Calculated properties

compound & space group & system & theory & remark & result \\
\hline
W3PN2 & P-62c & - & r2SCAN meta-GGA & - & ΔEf 0.01 eV/atom \\
N2NaTa & I-42d & neutral Ta interstitial (Ta_i), 32-atom cell, from the pure elements & MACE-MPA-0 (machine-learned potential) & - & defect formation enthalpy ΔHf 2.97 eV \\
AlCu4GaScTi & P4/mmm & Pb-for-Al substitution (PbAl), 1 in 4 & AM05 & doubtful: it includes the strain energy of another functional's geometry & substitutional energy 1.73 eV \\
YZr4Ru5 & P4/mmm & - & MACE-MPA-0 (machine-learned potential) & - & compression modulus 168 GPa \\